DFT results

Crystal	Symmetry	System	Functional	Result
Pb$_{3}$CdS$_{2}$Se$_{2}$	R3m, #160	sheared by +3.6% between the [11$\bar{2}$0] and [1$\bar{1}$00] axes	HSE06	mean distance to the nearest neighbour 2.865 Å; shortest distance from Pb to its first shell of neighbours 2.864 Å; longest distance from Pb to its first shell of neighbours 3.112 Å
Sr4Ti3O10	I4/mmm	+1% biaxial strain in the (001) plane, other dimensions held	r2SCAN	mean distance to the nearest neighbour 2.116 Å; shortest distance from Ti to its first shell of neighbours 1.940 Å; longest distance from Ti to its first shell of neighbours 1.991 Å
Ga$_{3}$Al$_{2}$N$_{2}$As$_{3}$	I$\bar{4}$m2, #119	lattice fixed to that of Ga$_{3}$Al$_{2}$N$_{2}$P$_{3}$	r2SCAN	mean distance to the nearest neighbour 2.126 Å; mean distance from the As site to its 4 nearest neighbours 2.328 Å
SrCu$_{2}$O$_{2}$	I4$_{1}$/amd, #141	+2% axial strain along [001] at fixed cross-section	r2SCAN	mean distance to the nearest neighbour 1.984 Å; shortest distance from Cu to its first shell of neighbours 1.851 Å; longest distance from Cu to its first shell of neighbours 1.851 Å
magnesium germanium nitride	P3m1, #156	-3% axial strain along [0001] at fixed cross-section	r2SCAN	mean distance to the nearest neighbour 1.860 Å; shortest distance from N to its first shell of neighbours 1.747 Å; longest distance from N to its first shell of neighbours 2.085 Å
Ta$_{2}$Zr$_{2}$VN$_{5}$	P$\bar{6}$m2, #187	lattice fixed to that of Ta$_{2}$Nb$_{2}$VN$_{5}$	r2SCAN	mean distance to the nearest neighbour 2.170 Å; mean distance from the Zr site to its 6 nearest neighbours 2.257 Å
wurtzite magnesium telluride	-	sheared by +3% between the [11$\bar{2}$0] and [0001] axes	r2SCAN	mean distance to the nearest neighbour 2.793 Å; shortest distance from Te to its first shell of neighbours 2.793 Å; longest distance from Te to its first shell of neighbours 2.804 Å
Sr$_{5}$Ga	P4/mmm, #123	lattice fixed to that of Ca$_{5}$Ga	r2SCAN	mean distance to the nearest neighbour 3.476 Å; mean distance from the Sr site to its first shell of neighbours 3.798 Å